Computed values

triclinic Ga4Ba3O9 [#2] | Boltzmann equation in r²SCAN | fractional contribution of intermode tunnelling to κph at room temperature from the phonon Boltzmann equation in r2SCAN: 24.61 % | max-to-min anisotropy ratio of the phonon thermal conductivity at room temperature from r²SCAN BTE calculations: 1.24 | 300 K lattice thermal conductivity (LTC) in the lowest-κ direction from r2SCAN Boltzmann transport calculations: 1.39 W/m·K | average frequency-normalised phonon linewidth at room temperature (Boltzmann transport, r2SCAN): 3.24 % | mean phonon thermal conductivity at room temperature calculated with the r2SCAN functional: 1.51 W/m·K
PbSb2Te4 [R-3m], temperature: 300 | r²SCAN+rVV10 | phonon thermal conductivity κph in the direction where it is highest, from the Boltzmann equation with r2SCAN at room temperature: 1.31 W/m·K | mean κ_lat at room temperature with no phonon–isotope scattering (r2SCAN phonon BTE): 1.06 W/m·K | four-phonon scattering fraction for heat-carrying modes at room temperature from the Boltzmann transport equation with r2SCAN: 11.0 % | Λ50 at room temperature (phonon BTE, r2SCAN): 8.9 nm | r2SCAN-BTE κl ∥ a at room temperature: 1.31 W/m·K | κL along b at room temperature (r2SCAN, phonon BTE): 1.31 W/m·K